| compound | symmetry | case | expt. | method | remark | result |
|---|---|---|---|---|---|---|
| Hf2Zn3(001) surface | Cmcm | film thickness 4.2 Å | - | r2SCAN | - | mean nearest-neighbor separation 2.729 Å; slab thickness d between the centres of the outermost atoms 3.165 Å; separation of the closest pair of atoms 2.688 Å |
| RbTlCdSe2(010) surface | C2/m | film thickness 4.4 Å | - | HSE06 | doubtful: it includes the strain energy of another functional's geometry | surface formation energy 0.22 J m⁻² |
| Hf6ZrN7 | C2/m | oxygen incorporated on the nitrogen sublattice (site 3 of 4), 1 out of 21 | - | HSE06 | - | substitutional energy -0.86 eV |
| SrIrSi | P4/nmm | - | - | PBEsol | - | bulk modulus 44 GPa |
| FeSi2(110) surface | P4/mmm | film thickness 5.7 Å | FeSi2 (β, Cmce): band gap 0.83 eV (single crystal, indirect, p-type, extrapolated to 0 K, exciton binding energy of 12.6 meV assumed, optical absorption) | LDA | - | calculated energy gap 0.00 eV |
| PtPdSi | Pm | - | - | HSEsol | - | near-Fermi-level density of states (DOS, window half-width ≈ 0.4 eV) 0.163 states/eV per atom |
| LiCu3AgZn4 | Imm2 | - | - | r2SCAN | - | heat of formation -0.07 eV atom⁻¹ |
| SnGe6Se5Te2 | Imm2 | - | - | BLYP | doubtful: it includes the strain energy of another functional's geometry | heat of formation -0.17 eV atom⁻¹ |